| compound | space group | system | theory | mean outward shift of the defect site's first shell of neighbours [Å] | largest shift of a host atom [Å] |
|---|---|---|---|---|---|
| Nb14WZn | P4/mmm | neutral Nb vacancy (site 2 of 5), 32-atom cell | r2SCAN | -0.130 | 0.157 |